Within PBEsol+DMFT at 600 K, Br6Li3Mo (space group P-62m) (double counting: following, kelvin: 600) is found to have a magnetic-ion share of the DMFT DOS at the gap edge where that share is smaller (0 if gapless or if a wide band sets the gap) of 73 %.